First-principles data

[r2SCAN meta-GGA] YCrGa5 (P4/mmm), spins ferromagnetic: magnetic moment = 0.41 μ_B/atom
[r2SCAN meta-GGA] AlAs4In6P3 (R3m, rhombohedral), at 1 GPa: a = 3.877 Å, unit cell dimension c = 67.88 Å, crystal density = 6.248 g cm⁻³, nearest-neighbor distance averaged over all atoms = 2.735 Å, d_min(As–first shell) = 2.791 Å, distance from arsenic to the furthest atom in its first coordination sphere = 2.834 Å